Simulation summary

Zn2CdS2Te(11-20) surface (P3m1, #156), 8.1 Å film by r²SCAN+D3(BJ) → surface energy per unit area 0.45 J/m²
Ga5Rh2 (P-1, #2), neutral Rh monovacancy, 28-atom cell, Ga-rich by r²SCAN+SOC (remark: doubtful: it includes the strain energy of another functional's geometry) → E_f 0.57 eV
EuIrSn2 (Cmcm), (010) surface, 5.5 Å film by r²SCAN → net magnetic moment μ 1.73 μB/atom
BeGeAs2(110) surface (I-42d, #122), 3.8 Å film by HSE → calculated band gap 1.58 eV
Sn2GaPd9 (I4mm, #107), neutral Ga on the Sn site (site 2 of 2), 24-atom cell, from the pure elements by r²SCAN+SOC (remark: doubtful: it includes the strain energy of another functional's geometry) → E_f -0.10 eV
La3Te4 (I-43d), neutral He interstitial, 28-atom cell, Te-rich by SOGGA (remark: doubtful: it includes the strain energy of another functional's geometry) → E_f 1.09 eV
kesterite ZnCu2GeTe4, Ga incorporated on the Ge sublattice, 1 in 5 by vdW-DF3-opt1 (remark: doubtful: it includes the strain energy of another functional's geometry) → substitution energy E_sub -0.74 eV
CuAl7 (P4/mmm), neutral Al vacancy (site 1 of 4), 32-atom cell, Al-rich by GGA-PBEsol (remark: doubtful) → E_f 0.80 eV
MgCaSb2, (100)-oriented film, about 9 Å thick ({100} on the underlying tetragonal axes) by optPBE-vdW → CBM depth below vacuum 3.81 eV
Ga4ZrSc(010) surface (Imm2, #44), 9.8 Å film by HSE12 → average DOS within approximately ±0.2 eV of the Fermi level 0.270 states/eV per atom
Ti3Sn (I4/mmm), (100) surface, 6.0 Å film by PET-OMAD-S (machine-learned potential) → surface energy per unit area 1.71 J/m²
VTi5N3 (Cmmm, #65), Ta incorporated on the vanadium sublattice, 1 in 4 by LDA → average DOS within approximately ±0.4 eV of the Fermi level 0.553 states/eV per atom
ordered In2.5Ga0.5S4 (I-4, #82), neutral In monovacancy (6-fold site), 28-atom cell by r²SCAN+SOC → average DOS within approximately ±0.4 eV of the Fermi level 0.107 states/eV per atom
Ta6Co12AsP11 (P31m) by GGA-PBEsol → average DOS within approximately ±0.4 eV of the Fermi level 0.579 states/eV per atom
InAsS3 (Pnma) by HSE06+D3(BJ) → calculated widest band gap in the vicinity of the Fermi level 1.658 eV, calculated occupied-unoccupied gap 1.658 eV
CuPdRbF5 (Imma, #74), neutral Pd on the Cu site, 32-atom cell by GGA-PBEsol → average DOS within approximately ±0.4 eV of the Fermi level 0.342 states/eV per atom, electron spin polarization in an energy window around EF -50.31 %, cell spin magnetic moment 0.431 μB, maximum site-projected spin moment 1.126 μB
Al5Pd6(001) surface (Immm, #71), 12.9 Å film by r²SCAN+rVV10+SOC (remark: doubtful: it includes the strain energy of another functional's geometry) → surface energy per unit area 1.60 J/m²
Mg4SeTe3 (R3m), (11-20) surface, 4.5 Å film by PET-MAD-S 1.6 (machine-learned potential) → surface energy per unit area 0.32 J/m²
InCdBr3 (Pnma), (001) surface, 15.1 Å film by GGA-PBEsol → CBM depth below vacuum 3.68 eV
Zn3Cd2STe4 (R3m, #160) by GGA-PBEsol → mean atomic volume 28.5 Å³/atom
Ga5Co4Rh(110) surface (P4/mmm, #123), 6.1 Å film by HISS (remark: doubtful) → work function φ 4.48 eV
WSSe (Pnnm), sheet, 1 layer by rev-vdW-DF2 → ionization potential 5.56 eV
Ta2ZnO6 (P42/mnm, #136), Ru incorporated on the Zn sublattice, 1 in 4 by GGA-PBEsol → substitution energy E_sub 2.48 eV
Ga2PdHf6(10-10) surface (P-62m, #189), 20.2 Å film by mBEEF → work function φ 4.09 eV
LiCsTeCl6 (P312, #149), neutral Cs self-interstitial, 27-atom cell, from the pure elements by GGA-PBEsol → E_f -1.11 eV
eta-Mn3N2(110) surface (I4/mmm, #139), 5.9 Å film by HSEsol (remark: not the ground state) → calculated band gap 0.00 eV
NiPdSb(110) surface (F-43m, #216), 10.4 Å film by MACE-MPA-0 (machine-learned potential) → surface energy per unit area 0.92 J/m²
CrV2S6 (C2/m, #12), 2D form, 2 layers by GAM (remark: doubtful: the cells may differ in a second way, such as a distortion that only some of them made, so their differences needn't come from the stated change) → work function φ 5.85 eV
Cu2SrAsSb(100) surface (P4/nmm, #129), 4.4 Å film by r²SCAN → work function φ 3.95 eV
PbLi2F6 (R3, #146), Ni incorporated on the Li sublattice (site 1 of 2), 1 in 8 by HSE (remark: doubtful: the moment doesn't fit the electron count, so bands are partly filled on this k-mesh) → calculated widest band gap in the vicinity of the Fermi level 2.934 eV, calculated occupied-unoccupied gap 0.000 eV, cell spin magnetic moment 2 μB, maximum site-projected spin moment 1.793 μB
CuPt2W(110) surface (P4/mmm, #123), 3.9 Å film by SOGGA → work function φ 5.06 eV
HgCd2O3(11-20) surface (R-3m, #166), 5.1 Å film by HSE → surface energy per unit area 0.62 J/m²